First-principles data

According to r²SCAN+rVV10, TeCrO6 (Amm2, #38) (constrained to the WCrO6 lattice) has an average DOS within approximately ±0.2 eV of the Fermi level of 0.126 states/eV per atom. According to MACE-MPA-0+D3(BJ) (machine-learned potential), MgGeN2 (P3m1, #156) (ε_biax = -2.25% in the (0001) plane) has a ΔE vs. the undeformed cell of 11.23 meV/atom and an avg. in-plane stress (+ = tension) of -6.713 GPa. According to LDA, CaPb2 (P63/mmc) has a computed band gap of 0.00 eV. According to r2SCAN, AuAg2Bi2 (Cmce) (-2.4% biaxial strain in the (100) plane) has a cell parameter a of 11.10 Å, a cell length b of 8.543 Å, a c-axis length of 4.848 Å, a volumetric mass density of 12.00 g/cc, a mean distance to the closest neighbouring atom of 2.906 Å and a shortest center-to-vertex distance in the Ag coordination polyhedron of 2.803 Å.